Calculated properties

formula  space group  functional  remark  result
NiCa3P2  Pnma  r²SCAN  -  formation energy per atom -1.08 eV per atom
(111)-oriented ReAgTe4 surface  P21/c  r²SCAN+rVV10  -  E_surf 0.74 J m-2
PrRb2Te2Br  P-3m1  HSE  4f levels left out  calculated smallest direct gap 2.90 eV
Si2Te3Se  I-4  HSE  -  calculated smallest direct gap 2.49 eV
CuSbS3  R-3  DD-r²SCANH with spin-orbit coupling  -  DD-r²SCANH direct–fundamental gap difference E_g,dir − E_g 0.05 eV
(210)-oriented WTaB2 surface  P21/m  r²SCAN  on (210), with the saddle 0.22 eV below the gas  activation barrier E_a for dissociative adsorption of NH3(g) calculated with the r2SCAN functional 0.00 eV
Al2In2Zn3CdAs4S4  P1  G0W0@r²SCAN (with r²SCAN's spin-orbit coupling added)  -  minimum vertical band gap from one-shot GW with spin-orbit coupling 2.31 eV; calculated energy difference between the lowest direct and fundamental quasiparticle gaps (G₀W₀ including spin–orbit coupling) 0.00 eV
Ga15La8SbO36  Cm  HSE  -  formation energy per atom -2.39 eV per atom